First-principles data

| Compound | Theory | Remark | Adsorption free energy in the harmonic approximation at 200 °C and 10 Pa [eV] | Adsorption free energy in the harmonic approximation at 300 °C and 10 Pa [eV] | Adsorption free energy in the harmonic approximation at 400 °C and 10 Pa [eV] |
|---|---|---|---|---|---|
| MoCl4 adsorbed on Mo(321) | r²SCAN+rVV10//rev-vdW-DF2 | the same calculation in rev-vdW-DF2 missed its lab check on binding energies; some starts fell apart, so it may be short-lived | -4.80 | -4.52 | -4.25 |